Ba4Mg3Au (P4/mmm) by r²SCAN → Ba 5p electron count per atom (filled states) 6.0, centroid of the occupied Ba 5p PDOS (E_F = 0) -14.22 eV, Au 5d electron count per atom (filled states) 9.9, centroid of the occupied Au 5d PDOS (E_F = 0) -4.34 eV
ZrTe2 (C2/m) by r²SCAN+rVV10 → interband imaginary permittivity ε″ at 3 eV 8.2, interband imaginary permittivity ε″ at 5 eV 8.8
ZrTa (P4/nmm) by r²SCAN → hyperbolic bandwidth 0.00 eV, mean interband ε″ (800–2500 nm) 51
HfAlB4 (Immm) by r²SCAN → NN B–B separation 1.74 angstrom, shortest Al–B distance 2.46 angstrom, shortest Hf–B distance 2.47 angstrom